scalar-relativistic LDA gives the isolated neutral Li–I diatomic system (lowest state found, E(AB) − E(A) − E(B)) (remark: not checked against measurements) an interatomic potential at 0.35 Å of 926.1 eV, an interatomic potential at 0.4 Å of 668.2 eV, an interatomic potential at 0.45 Å of 499.0 eV, an interatomic potential at 0.5 Å of 380.2 eV, an interatomic potential at 0.6 Å of 227.0 eV and an interatomic potential at 0.7 Å of 138.3 eV.
TASK gives interstitial H near the interface of orthorhombic Hf0.5Zr0.5O2(100) on amorphous SiO2 (2.8 Å into the amorphous SiO2 from interface 2, bonded to 1 O at charge +1, bonded to 1 Si + 1 Zr at charge -1) (remark: one site in one model; its depth differs with its charge; the same calculation in HSE06 missed its lab check) a trap level E_t(+1/-1) referenced to E_V of orthorhombic Hf0.5Zr0.5O2 of 3.16 eV.
DFT-r2SCAN predicts that an O atom (bonded to 2 Ga and 2 Zn; 3.01 Å from the defect) at an O vacancy (charge 0; the missing O was bonded to 3 Ga; nearest metals Ga at 1.5 Å, Ga at 1.7 Å, Ga at 2.3 Å, Ga at 3.1 Å and Zn at 3.1 Å) in amorphous oxide with a metal composition of In:Ga:Zn = 1:4:1 (remark: such values missed their lab check; a learned potential made the glass) has an electric quadrupole coupling constant C_Q of the O-17 nucleus of -3.19 MHz and an asymmetry parameter of the nuclear quadrupole interaction of 0.82.
r2SCAN+rVV10 predicts that P42/nmc tetragonal Hf0.5Zr0.5O2, Y on 6.25% of cation sites, compensating O vacancies on 1.56% of O sites (ε_xx = ε_yy = +3% referred to the polar phase's (111) plane, this phase's own lowest-energy orientation, one SQS realization, Hf15Zr15Y2O63) (remark: the tetragonal cell is distorted, and is tetragonal only on average) has an average dynamical charge of Y, Born (transverse) of 3.98 e, an average dynamical charge of Hf, Born (transverse) of 5.18 e, an average dynamical charge of Zr, Born (transverse) of 5.29 e and an average dynamical charge of O, Born (transverse) of -2.62 e.
DFT-r2SCAN gives P(O) in alpha-quartz SiO2 (space group P3221) (charge -1, atom: Si with 3 O at 1.64 to 1.66 Å and 1 P at 2.10 Å, 2.1 Å from the defect) a ground-state partial charge on silicon from Bader analysis of 2.94 e and a change in Si Bader charge relative to the perfect crystal of -0.29 e.
rev-vdW-DF2 on r2SCAN+rVV10 geometries predicts that one Ir atom on free-standing graphene with a six-atom hole (one ring) whose 6 rim atoms are replaced by O (remark: the same calculation in r2SCAN+rVV10 missed its lab check) has a ΔE_TS for atom permeation, referenced to the gas-phase atom of -0.08 eV and a transition-state energy of through-layer migration, adatom on the pristine layer as reference of 1.42 eV.
ωB97M-V//r2SCAN+rVV10 predicts that HNMe2 adsorbed on amorphous HfO2 with 6.7 F per nm² (coverage 0.84 per nm², intact) (remark: not checked against measurements; one small patch, and a learned potential made the glass; the surface is metastable, as it has a lower form; a bond of the surface opens) has an adsorption energy (negative if bound) of -1.77 eV.
DD-r2SCAN gives interstitial C in β-Ga2O3 (space group C2/m) (net spin 1 μB at charge +1 and 0 μB at charge 0, in a metastable form at charge +1) (remark: one charge is never the lowest (negative U); such values missed their lab check) a relaxation energy in charge state +1, from the equilibrium geometry of charge state 0 of 1.30 eV, a Huang–Rhys factor S for relaxation in charge state +1 from the geometry of charge state 0 of 30, a ħω_eff, charge state q = +1, along the +1/0 configuration coordinate of 38 meV, a relaxation energy in charge state 0, from the equilibrium geometry of charge state +1 of 1.41 eV, a Huang–Rhys factor S for relaxation in charge state 0 from the geometry of charge state +1 of 30 and a ħω_eff, charge state q = 0, along the +1/0 configuration coordinate of 42 meV.
DFT-r2SCAN predicts that O-site vacancy in 1:1 In:Ga amorphous oxide (cation atomic ratio) (remark: a learned potential made the glass; not checked against measurements) has an inter-sample standard deviation of the long-range activation barrier for migration from the deepest site, charge state +2 of 0.23 eV.
DFT-r2SCAN predicts that an O atom (bonded to 4 Zn; 2.57 Å from the defect) at an O vacancy holding one H (charge +1; as H on metal; the missing O was bonded to 4 Zn; nearest metals Zn at 1.8 Å, Zn at 1.8 Å, Zn at 2.4 Å, Zn at 2.9 Å and Zn at 3.1 Å) in amorphous indium zinc oxide with an atomic In:Zn ratio of 1:5 (remark: not checked against measurements; a learned potential made the glass; without the cell's charged background, about 0.2 eV higher per unit of positive charge; with the core hole its sign may differ) has an initial-state ΔBE(O 1s) vs. the O mean in the defect-free film of 0.27 eV and an initial-state oxygen 1s core-electron binding energy minus that of the same atom without the defect of 0.20 eV.
scalar-relativistic Hartree-Fock predicts that an isolated pair of neutral Ti and Au atoms (lowest electronic state found, relative to the separate atoms) (remark: not checked against measurements) has an interatomic potential at 2.2 Å of -0.030 eV.
PBEsol ΔSCF on r2SCAN+rVV10 geometries gives a Bi atom (bonded to 3 C) of gaseous triphenylbismuth (BiPh3) (in the isolated-molecule limit) (remark: its lab check passed, but lacked some of these elements) a core-level Bi 4f7/2 binding-energy shift (relative to Bi bonded to 3 C in gaseous BiMe3) of -0.27 eV.